- lead diselenide (PbSe2) (I4/mcm), (110) surface, top layer a half layer of Pb, then Se: r2SCAN+rVV10 tensile surface stress averaged over directions 0.2 N/m
- Cu10Hg3Zn2Sn5S20 (001) surface (C2), top layer a half layer of Hg, then S, Cu, S, Sn, S, Cu, S, Hg, S, Cu, S, Sn and S: r2SCAN meta-GGA tensile surface stress averaged over directions -0.1 N/m
- Ti2Bi (001) surface (I4/mmm), top layer Bi, then Ti: r2SCAN meta-GGA tensile surface stress averaged over directions 0.6 N/m
- Zr3Fe (C2/m), (20-1) surface, ending in Zr over ZrFe: r2SCAN meta-GGA tensile surface stress averaged over directions 1.3 N/m
- LaMnIrSi2 (001) surface (I-4m2), top layer a half layer of La, then Si: r2SCAN meta-GGA tensile surface stress averaged over directions 1.0 N/m
- pyrite-type platinum diarsenide (100) surface, top layer As, then Pt: r2SCAN meta-GGA tensile surface stress averaged over directions -1.0 N/m
- BaRu2O6 (0001) surface (P-31m), top layer a half layer of Ba, then 3 O: r2SCAN meta-GGA tensile surface stress averaged over directions -0.5 N/m
- DyCr4Al8 (I4/mmm), (110) surface, ending in half a plane of Cr over 2 Al: r2SCAN meta-GGA tensile surface stress averaged over directions 1.3 N/m
- Y6C2PSe3 (C2/m), (001) surface, ending in half a plane of P over Y: r2SCAN meta-GGA tensile surface stress averaged over directions 1.0 N/m
- La2PdSb2 (10-10) surface (P6_3mc), top layer Sb (out of La2Sb), then 2 La (out of La2Sb) and Pd2Sb2: r2SCAN+rVV10 tensile surface stress averaged over directions 0.6 N/m
- NiAs-type iron monoantimonide (11-22) surface, top layer a half layer of Fe, then Sb, Fe and Sb: r2SCAN meta-GGA tensile surface stress averaged over directions 0.0 N/m
- Y3PTe2 (C2/m), (10-1) surface, ending in Y over YPTe2: r2SCAN+rVV10 tensile surface stress averaged over directions 1.4 N/m
- NiAs-type nickel selenide (0001) surface, top layer a half layer of Se, then Ni: r2SCAN meta-GGA tensile surface stress averaged over directions 1.1 N/m
- ScRu2Al (111) surface (P4/mmm), top layer ScRu2Al, then ScRu2Al: r2SCAN meta-GGA tensile surface stress averaged over directions 2.5 N/m
- TiMn2 (P63/mmc), (10-10) surface, ending in Mn over 2 Ti: r2SCAN meta-GGA tensile surface stress averaged over directions -0.7 N/m
- double perovskite Sr2InIrO6 (010) surface, top layer O, then O and SrO: r2SCAN meta-GGA tensile surface stress averaged over directions 0.0 N/m
- molybdenum dinitride (MoN2) (P-6m2), (0001) surface, top layer N, then Mo: r2SCAN meta-GGA tensile surface stress averaged over directions -4.2 N/m
- Sr5TeSe4 (I4/m), (310) surface, ending in Sr over Sr3TeSe4: r2SCAN+rVV10 tensile surface stress averaged over directions 0.8 N/m
- NbV2S (010) surface (Cmcm), top layer S, then 2 V: r2SCAN meta-GGA tensile surface stress averaged over directions 3.1 N/m
- epsilon-bismuth(III) oxide (100) surface, top layer Bi, then O: r2SCAN meta-GGA tensile surface stress averaged over directions 0.1 N/m
- C6H5Br3Se (010) surface (C2/c), top layer 2 H, then 2 H, 4 C, C2H2, C2H2 and 4 C: r2SCAN+rVV10 tensile surface stress averaged over directions 0.0 N/m
- double perovskite Sr2CaReO6 (10-1) surface, top layer O, then O and O: r2SCAN meta-GGA tensile surface stress averaged over directions -0.7 N/m
- rock-salt tin monophosphide (100) surface, top layer SnP, then SnP: r2SCAN meta-GGA tensile surface stress averaged over directions 1.4 N/m
- BaMnIrO6 (P312), (0001) surface, ending in half a plane of Ba over 3 O: r2SCAN+U tensile surface stress averaged over directions -0.5 N/m